Calculated properties

Crystal & Space group & Case & Theory & Total magnetic moment in charge state -1 [Bohr magnetons] & Total magnetic moment in charge state -2 [Bohr magnetons] & Total magnetic moment in charge state -3 [Bohr magnetons] \\
\hline
wurtzite GaN & P63mc & point defect V_{Ga} & DFT-HSE06 & 2 & 1 & 0 \\